Simulation summary

formula, case, method, remark, E_f(0) vs. as-built neutral site [eV]
regular Si atom (as a self-trapping site) near the interface of HfO2/nitrided SiO2 on Si(001), "2.9 Å into the amorphous SiO2 from interface 3, the second interface of SiO2 with HfO2, at a site bonded to 4 O, Fermi level at the VBM of Si", HISS, one site in one model; not checked against measurements, 0.00
a regular O atom (as a self-trapping site) near the interface of amorphous Al2O3 on amorphous InGaZn4O7, "2.5 Å into the amorphous InGaZn4O7 from interface 2, at a site bonded to 3 In, Fermi level at the VBM of amorphous InGaZn4O7", DFT-HSE06, one site in one model; not checked against measurements, 0.00